Calculated properties

Zr3Ru3SiP2 (P-62m); r2SCAN meta-GGA; G: 109 GPa; Young's modulus (Y): 280 GPa
Ag2HgSnTe4 (I-4); r²SCAN+rVV10; G: 13 GPa; Young's modulus (Y): 35 GPa
ScNiAl (Cmcm, No. 63); r2SCAN meta-GGA; G: 68 GPa; Young's modulus (Y): 172 GPa
Sr4Ce4O11(O2) (P1, No. 1); r2SCAN meta-GGA; G: 53 GPa; Young's modulus (Y): 138 GPa